Computed values

r2SCAN gives SrPd2Ge2 (space group I4/mmm) a density of 7.44 g/cm³, an energy above competing phases of -30 meV/atom, a cohesive energy of 4.28 eV/atom and a states at Fermi level of 0.53 per eV per atom. r2SCAN predicts that Hf₄Zr₅N₁₀ (space group P6₃/mmc) has a density of 9.50 g/cm³, an energy above competing phases of 92 meV/atom, a cohesive energy of 7.19 eV/atom and a states at Fermi level of 0.17 per eV per atom. r2SCAN gives TaMoAu (space group C2/m) a density of 15.48 g/cm³, an energy above competing phases of 87 meV/atom, a cohesive energy of 5.73 eV/atom and a states at Fermi level of 0.45 per eV per atom. r2SCAN gives FeCoP₂ (space group P2₁/m) a density of 6.56 g/cm³, an energy above competing phases of 5 meV/atom, a cohesive energy of 4.52 eV/atom and a states at Fermi level of 0.23 per eV per atom. r2SCAN predicts that Ag3TaO4 (space group P4122) has a density of 8.39 g/cm³ and a cohesive energy of 4.89 eV/atom. r2SCAN gives KPt₂ (space group Fd3̄m) (non-spin-polarized) a density of 12.26 g/cm³, a cohesive energy of 4.34 eV/atom and a states at Fermi level of 0.365 per eV per atom. r2SCAN+rVV10 predicts that Mg₂SnSe₄ (space group Imma) has a density of 4.62 g/cm³ and a cohesive energy of 3.54 eV/atom. r2SCAN+rVV10 predicts that RbIr4GaAl2Ge (space group P4/nmm) has a density of 11.11 g/cm³, a cohesive energy of 5.71 eV/atom and a states at Fermi level of 0.237 per eV per atom.